Computed values

| compound | space group | case | theory | remark | result |
|---|---|---|---|---|---|
| an isolated pair of neutral He and Zr atoms | - | lowest electronic state found, head-on collision, by centre-of-mass energy | scalar-relativistic LDA | not checked against measurements | apsis of the collision at 1 eV 1.579 angstrom; apsis of the collision at 3 eV 1.391 angstrom; apsis of the collision at 10 eV 1.150 angstrom; apsis of the collision at 30 eV 0.902 angstrom; apsis of the collision at 100 eV 0.639 angstrom; apsis of the collision at 300 eV 0.4399 angstrom |
| Hf(OiPr)4 adsorbed on TiN(111), with a full layer of NH in the places of the next N | - | intact molecule, surface coverage 0.68 nm^-2 | r²SCAN+rVV10 | not checked against measurements; an idealized termination; counts from the monomer, though the vapour can be largely dimers | adsorbate binding energy E_b (more negative = stronger binding) -1.52 eV |
| CCHC on Ir(111) | - | - | rev-vdW-DF2 | - | shortest C-Ir distance (adsorbate C, surface Ir) 1.99 angstrom; longest C-C bond length in the adsorbate 1.48 angstrom; carbon–hydrogen bond length in the adsorbate 1.09 angstrom |
| zinc-blende CdS | F-43m | P on S's site, with the pure elements as reservoirs | HSE06 | not checked against measurements | formation energy ΔE_f with the Fermi level at the center of the bandgap 2.53 eV; energetically most favorable charge state, Fermi level halfway between VBM and CBM -1 e; defect formation energy at the valence band maximum (q = +2) 1.72 eV; defect formation energy at the valence band maximum (q = +1) 2.15 eV; defect formation energy at the valence band maximum (q = 0) 2.75 eV; defect formation energy at the valence band maximum (q = -1) 3.58 eV |
| [Mg(HO2)(H2O)5]+ (solvent: water) | - | octahedral, singlet, ligand bound by 1 O, protonated at O; ligand, in any protonation state: peroxide | ωB97M-V/SMD//B3LYP-D4 with no outer waters | - | Mg IAO atomic charge 1.65 e; IAO charge on the HO2 ligand -0.85 e; mean net charge per inner-sphere water molecule in the intrinsic atomic orbital basis 0.04 e; IAO charge on the most positive H 0.434 e |
| diffusion of the Co self-interstitial along the Σ3 (112)[1-10] symmetric tilt grain boundary in fluorite CoSi2 | - | - | RPBE | not checked against measurements; a path might leave an antisite behind; not relaxed in its magnetic state | lowest-direction migration energy relative to bulk -0.70 eV; migration barrier in the easiest direction minus the bulk's, plus the segregation energy -1.00 eV |
| MgO | Fm-3m | Er on Mg's site | r2SCAN | - | number of unpaired electrons outside 4f shells in charge state +1 0.0; number of unpaired electrons outside 4f shells in charge state 0 1 |
| rutile-phase TiO2 containing 2 Ga in place of Ti and 1 vacant O site per 8 formula units | - | epitaxial (110) film at a biaxial strain of -2%, most stable of the arrangements tested, Cm phase | r²SCAN+rVV10 | not checked against measurements; for one orientation of the dopants | proportion of the valence band edge derived from oxygen states 0.98; normalised weight w_Ti at the conduction band edge 0.87; normalised weight w_O at the conduction band edge 0.07; normalised weight w_Ga at the conduction band edge 0.06 |
| gas-phase reaction MoO2Cl2(OH2) → MoO2Cl2 + H2O | - | - | PBE0-D3(BJ) | this method missed its lab check | ΔH_diss(298 K) of the bond 30.0 kJ mol⁻¹; reaction entropy ΔS_r (298 K, 1 bar) 133 J/(mol K) |
| FeSi-type RuSi | P213 | F on Si's site | DD-RSH-CAM | this method missed its lab check | highest stable charge state 1 e; lowest charge state that is stable -1 e |
| fluorinated monoclinic HfO2(-111), with 18.3 F per nm² | - | reaction Hf* + 4 F* + H2(g) → Hf vacancy + HfHF3(g) + HF(g) at a top Hf atom (originally bonded to already come out onto the surface, 6.3 Å from its site, and has 6 F), in a rebuilt form of the surface, 1.31 nm² cell | RPBE//r²SCAN+rVV10 | r2SCAN+rVV10 missed its lab check on which materials etch; the surface has many rebuilt forms, and lower ones may exist; the surface is metastable, as it has a lower form | ΔE_rxn per atom removed (overall reaction) 3.03 eV |
| N on O's site in amorphous In-Ga oxide (In:Ga = 1:2) | - | - | DD-PBE0 | a learned potential made the glass; not checked against measurements, and a related check on crystals missed; a single hole may be bound too weakly | σ[ε(+1/0)], site-to-site 0.49 eV; σ[ε(0/-1)], site-to-site 0.61 eV; site-to-site standard deviation of the charge transition level ε(+1/0) relative to the VBM 0.52 eV; site-to-site standard deviation of the charge transition level ε(0/-1) relative to the VBM 0.59 eV |
| surface reaction CH2CCH2* + O* ⟶ CH2CCH* + OH* on the Ru(10-11) slab | - | - | harmonic transition-state theory on r²SCAN+rVV10//rev-vdW-DF2 | the same calculation in rev-vdW-DF2 missed its lab check on barriers | common logarithm of the rate constant of the forward reaction in s⁻¹ per site, at 200 °C and unit coverages 0.5; common logarithm of the rate constant of the forward reaction in s⁻¹ per site, at 300 °C and unit coverages 2.7; common logarithm of the rate constant of the forward reaction in s⁻¹ per site, at 400 °C and unit coverages 4.3; log10 of the reverse reaction rate per site in s⁻¹ at unit coverages and 300 °C 2.8 |
| w-CoO(0001) with a bridging OH density of 5.7 × 10¹⁴ cm⁻² (Co native oxide model) | - | full inhibitor layer of acetylacetone (enol) (bound by Hacac + OH* → C5H7O2* + H2O), grafting density 2.8 molecules/nm², 1.40 nm² simulation cell | optB88-vdW//r²SCAN+rVV10 | r2SCAN+rVV10 missed its lab check on layers' densities and losses; this method nearly closes the oxide's gap | mean ΔE_r per molecule -0.82 eV; adsorption reaction energy of the weakest-bound molecule in the layer (negative = exothermic) -0.62 eV |
| β-Si3N4(0001) terminated with 6.0 NH2 and 6.0 NH groups per nm² | - | reaction N-ZrCl3* + NH3 → N-ZrCl2(NH2)* + HCl (co-reactant's ligand exchange; following N-H* + ZrCl4 → N-ZrCl3* + HCl; the grafted Zr is bonded to one N and three NH2 of the surface), surface supercell of 1.50 nm² | r²SCAN+rVV10 | - | d_Zr-N (new bond, final state) 2.08 angstrom |
| α-Al2O3 (0001) (hydroxylated, bridging OH: 15.3 nm⁻²) | - | B atom (bonded to 3 Cl, and to O of the surface) of intact adsorbed BCl3, surface coverage 0.73 nm⁻² | r²SCAN ΔSCF on r²SCAN+rVV10 geometries | its lab check passed, but had no case like this; a bond of the surface opens | B 1s BE (vs. E_vac of the adsorbate-free surface, one-point calibration to experiment) 197.41 eV |
| reaction AlH3(N(CH3)3)* → AlH2(N(CH3)3)* + H* on Al-terminated θ-CuAl2(001) precovered with 2.2 dmap per nm² | - | 1.83 nm² cell, dmap: 1-dimethylamino-2-propoxide | harmonic transition-state theory on optB88-vdW//rev-vdW-DF2 | the same calculation in rev-vdW-DF2 missed its lab check on clean surfaces' barriers; the surface itself rearranges; the saddle has no imaginary mode on a rigid slab; may be too fast, as any rise to the separated fragments isn't counted | log10 k_f(200 °C) in s⁻¹ 7.3; log10 k_f(300 °C) in s⁻¹ 8.3; log10 k_f(400 °C) in s⁻¹ 9.0 |
| GaInZnO4 | R3m, no. 160 | platinum at the indium position (Pt_In), modeled as ordered, net charge +1 per defect, ignoring phonon scattering by free carriers, mean over all directions | PBEsol (partly with r²SCAN force constants) + T-matrix and Boltzmann transport | the same calculation in r2SCAN missed its lab check on dopants that give free carriers; the defect's scattering is probably a little low; the real, disordered material conducts heat much less well | 300 K lattice thermal conductivity at a defect density of 1E17 cm-3 23.2 W/mK; k_L (300 K, defect conc. 1e18 cm⁻³) 23.2 W/mK; phononic thermal conductivity at 300 K with 1 × 10¹⁹ defects per cubic centimetre 23.0 W/mK; k_ph (300 K, defect conc. 1e20 cm⁻³) 21.2 W/mK; lattice thermal conductivity at 300 K for a defect concentration of 1 × 10²¹ cm⁻³ 14.4 W/mK |
| amorphous SiO2 with 4.1 OH per nm² | - | N atom (in a molecule with no bond to the surface; bonded to 2 C and Si) of intact adsorbed SiH(NMe2)3, coverage 0.69 per nm² | HSE06 ΔSCF on r²SCAN+rVV10 geometries | its lab check passed, but had no case like this; one small patch, and a learned potential made the glass; the surface is metastable, as it has a lower form | N 1s BE (vs. E_vac of the adsorbate-free surface, one-point calibration to experiment) 404.02 eV |
| amorphous ternary oxide containing gallium and zinc in a mole ratio of 1 to 1 | - | O atom (neighbours Ga at 1.85 Å (which has 4 O), Ga at 1.85 Å (3 O), Zn at 2.04 Å (4 O); 2.52 Å from the defect) at an O vacancy (charge +1; the missing O was bonded to 2 Ga and 2 Zn; nearest metals Ga at 1.7 Å, Zn at 2.0 Å, Ga at 2.5 Å, Zn at 2.7 Å and Zn at 2.9 Å) | LAK on r²SCAN geometries | a learned potential made the glass; this form is never the stable one in HSE06 | s-like net spin within the atom's PAW radius 0.009 electrons; α minus β p-electron population in the atom's PAW sphere 0.062 electrons |
| H⁻ + SnH(OH2)⁺ ion-pair channel of gas-phase SnH2(OH2) under electron impact | - | - | B2GP-PLYP-D3(BJ)//ωB97X-D3(BJ) | not checked against measurements | thermochemical threshold E_th(0 K) 8.31 eV |
| 4H-SiC | P6_3mc, no. 186 | carbon antisite on the silicon site next to a carbon self-interstitial (C_Si–C_i), 4H host, defect with charge -1 and Cs point-group symmetry | r2SCAN | - | shortest C–C bond length at the defect 1.430 angstrom; total spin magnetic moment 1 μ_B |
| YIr2Si2 | I4/mmm | (100) top surface, current along [010], single crystal with fully diffuse surfaces | r²SCAN + a Boltzmann size-effect model | not checked against measurements; its bulk resistivity comes from a calculation that missed its lab check | line resistivity at 295 K (5 nm CD, aspect ratio 1) 74.6 μΩ·cm; line resistivity at 295 K (10 nm CD, aspect ratio 1) 49.9 μΩ·cm; line resistivity at 295 K (20 nm CD, aspect ratio 1) 37.1 μΩ·cm |
| Ti2AlN | P63/mmc | slip by 1/3[11-20] on (0001), between atomic planes 2.24 Å apart | r2SCAN | not checked against measurements | γ_usf with in-plane atomic positions held fixed and relaxation along the plane normal 1767 mJ/m²; fraction of the full slip at which the generalized stacking fault energy peaks, relaxed only along the normal 0.5; theoretical shear strength from the maximum slope of the γ-surface slip path, with relaxation only perpendicular to the slip plane 18.08 GPa |